| Formula | Symmetry | Theory | Result |
|---|---|---|---|
| Au2CuAl | P4/mmm, #123 | r2SCAN | ε2^inter(0.5 eV) 36; ε2^inter(0.75 eV) 18; ε2^inter(1 eV) 14; ε2^inter(1.25 eV) 12; ε2^inter(1.5 eV) 6.9; ε2^inter(2 eV) 10 |
| Sr3RhZn | Pmmn | r2SCAN | ε2^inter(0.5 eV) 42; ε2^inter(0.75 eV) 25; ε2^inter(1 eV) 19; ε2^inter(1.25 eV) 16; ε2^inter(1.5 eV) 14; ε2^inter(2 eV) 13 |
| La2Pt2Bi | P4/mbm | r2SCAN+rVV10 | ε2^inter(3 eV) 15; ε2^inter(5 eV) 8.1 |
| Sr2ZnAl3 | Pmm2, #25 | r2SCAN | ε2^inter(3 eV) 13; ε2^inter(5 eV) 4.1 |
| NiCo3Se8 | C2/m, #12 | r2SCAN+rVV10 | ε2^inter(0.5 eV) 29; ε2^inter(0.75 eV) 29; ε2^inter(1 eV) 28; ε2^inter(1.25 eV) 24; ε2^inter(1.5 eV) 21; ε2^inter(2 eV) 17 |
| As2Se | P-3m1 | r2SCAN+rVV10 | ε2^inter(0.5 eV) 19; ε2^inter(0.75 eV) 14; ε2^inter(1 eV) 15; ε2^inter(1.25 eV) 16; ε2^inter(1.5 eV) 21; ε2^inter(2 eV) 32 |
| La2Pd4AuAs3 | P-4m2, #115 | r2SCAN | ε2^inter(3 eV) 11; ε2^inter(5 eV) 7.9 |
| Pt5SnSi | P4/mmm, #123 | r2SCAN | ε2^inter(0.5 eV) 14; ε2^inter(0.75 eV) 18; ε2^inter(1 eV) 22; ε2^inter(1.25 eV) 63; ε2^inter(1.5 eV) 56; ε2^inter(2 eV) 28 |
| Zr2PdPtCu2In2 | P-4m2 | r2SCAN | ε2^inter(0.5 eV) 3.1; ε2^inter(0.75 eV) 14; ε2^inter(1 eV) 38; ε2^inter(1.25 eV) 31; ε2^inter(1.5 eV) 27; ε2^inter(2 eV) 14 |
| ZrMnAl5 | P4/mmm, #123 | r2SCAN | ε2^inter(3 eV) 14; ε2^inter(5 eV) 14 |
| Ca2Pd12P7 | P-3, #147 | r2SCAN | ε2^inter(3 eV) 7.7; ε2^inter(5 eV) 6.6 |
| LaYZnAl | F-43m, #216 | r2SCAN | ε2^inter(0.5 eV) 41; ε2^inter(0.75 eV) 26; ε2^inter(1 eV) 24; ε2^inter(1.25 eV) 23; ε2^inter(1.5 eV) 33; ε2^inter(2 eV) 23 |
| Zr6ZnGa | Pm-3, #200 | r2SCAN | ε2^inter(0.5 eV) 118; ε2^inter(0.75 eV) 93; ε2^inter(1 eV) 55; ε2^inter(1.25 eV) 52; ε2^inter(1.5 eV) 34; ε2^inter(2 eV) 25 |
| HoB6 | Pm-3m | r2SCAN | ε2^inter(3 eV) 5.6; ε2^inter(5 eV) 8.7 |
| Pt3Ge2 | Cmcm, #63 | r2SCAN | ε2^inter(0.5 eV) 46; ε2^inter(0.75 eV) 25; ε2^inter(1 eV) 24; ε2^inter(1.25 eV) 25; ε2^inter(1.5 eV) 21; ε2^inter(2 eV) 18 |
| Sc3Te2Se | C2/m, #12 | r2SCAN | ε2^inter(0.5 eV) 73; ε2^inter(0.75 eV) 30; ε2^inter(1 eV) 26; ε2^inter(1.25 eV) 19; ε2^inter(1.5 eV) 11; ε2^inter(2 eV) 4.6 |
| TiTaC2 | P4/mmm | r2SCAN | ε2^inter(3 eV) 12; ε2^inter(5 eV) 11 |
| YPt6Cu | P4/mmm | r2SCAN | ε2^inter(3 eV) 14; ε2^inter(5 eV) 8.5 |
| PtAs | P-3m1, #164 | r2SCAN | ε2^inter(0.5 eV) 37; ε2^inter(0.75 eV) 29; ε2^inter(1 eV) 24; ε2^inter(1.25 eV) 20; ε2^inter(1.5 eV) 16; ε2^inter(2 eV) 18 |
| Y3AgGa2 | P4/mmm, #123 | r2SCAN | ε2^inter(0.5 eV) 29; ε2^inter(0.75 eV) 24; ε2^inter(1 eV) 32; ε2^inter(1.25 eV) 33; ε2^inter(1.5 eV) 32; ε2^inter(2 eV) 26 |
| ZrTiTa2 | F-43m | r2SCAN | ε2^inter(3 eV) 15; ε2^inter(5 eV) 12 |
| Rh2Al8Ge | C2/m, #12 | r2SCAN | ε2^inter(0.5 eV) 44; ε2^inter(0.75 eV) 26; ε2^inter(1 eV) 28; ε2^inter(1.25 eV) 30; ε2^inter(1.5 eV) 31; ε2^inter(2 eV) 36 |
| Y3CuAu3 | Imm2, #44 | r2SCAN | ε2^inter(0.5 eV) 68; ε2^inter(0.75 eV) 49; ε2^inter(1 eV) 43; ε2^inter(1.25 eV) 35; ε2^inter(1.5 eV) 27; ε2^inter(2 eV) 13 |
| Ba2Cu3Al5 | Ibam, #72 | r2SCAN | ε2^inter(0.5 eV) 66; ε2^inter(0.75 eV) 35; ε2^inter(1 eV) 34; ε2^inter(1.25 eV) 32; ε2^inter(1.5 eV) 20; ε2^inter(2 eV) 13 |
| Sr2PdPt3Sn4 | P-4m2, #115 | r2SCAN | ε2^inter(3 eV) 5.6; ε2^inter(5 eV) 6.7 |
| Cu2Sb2S5 | C2/m | r2SCAN+rVV10 | ε2^inter(0.5 eV) 20; ε2^inter(0.75 eV) 13; ε2^inter(1 eV) 8.3; ε2^inter(1.25 eV) 7.7; ε2^inter(1.5 eV) 5.9; ε2^inter(2 eV) 4.9 |
| Ag3Ga4 | P-1, #2 | r2SCAN | ε2^inter(3 eV) 11; ε2^inter(5 eV) 3.4 |
| MgIrGe2 | Cmcm, #63 | r2SCAN | ε2^inter(3 eV) 14; ε2^inter(5 eV) 11 |
| ReFeP | Pnma | r2SCAN | ε2^inter(0.5 eV) 17; ε2^inter(0.75 eV) 18; ε2^inter(1 eV) 28; ε2^inter(1.25 eV) 41; ε2^inter(1.5 eV) 42; ε2^inter(2 eV) 37 |
| Y6Si2AsSe3 | C2/m, #12 | r2SCAN | ε2^inter(3 eV) 8.0; ε2^inter(5 eV) 7.1 |
| Sn3Se | Pmm2, #25 | r2SCAN+rVV10 | ε2^inter(0.5 eV) 58; ε2^inter(0.75 eV) 39; ε2^inter(1 eV) 26; ε2^inter(1.25 eV) 27; ε2^inter(1.5 eV) 25; ε2^inter(2 eV) 27 |
| Y3ZrSb4 | Cmmm | r2SCAN+rVV10 | ε2^inter(3 eV) 12; ε2^inter(5 eV) 10 |